Calculated properties

| Compound | Symmetry | Theory | Remark | Result |
|---|---|---|---|---|
| rhombohedral ThNF | R-3m, rhombohedral | r2SCAN, quasi-harmonic to first order | - | direction-averaged linear expansion coefficient αL(300 K) computed with the r2SCAN functional 10.0 ppm/°C; r2SCAN average linear TEC in the range 300–1000 K 10.9 ppm/°C; r2SCAN Grüneisen parameter γ at 300 K 1.93; (∂P/∂T)_V at 300 K (r2SCAN) 4.25 MPa/K; linear thermal expansion coefficient along the a axis at 300 K (r2SCAN) 8.0 ppm/°C; r2SCAN b-axis CTE at 300 K 8.0 ppm/°C |
| hexagonal SrAl2O(BO3)2 | P-6, hexagonal | DFT (r2SCAN) | - | volumetric mass density 2.73 g/cm3; energy relative to competing phases 24 meV per atom; cohesive energy per atom 6.50 eV/atom |
| HfZrO4 | P-4m2 | DFT (r2SCAN) | without LO-TO splitting | highest-frequency Γ mode without LO–TO splitting 660 cm-1 |
| Sc2WB6 | R-3m | phonons alone in r2SCAN, at 300 K | - | electron MFP at 300 K from r²SCAN 33.3 nm |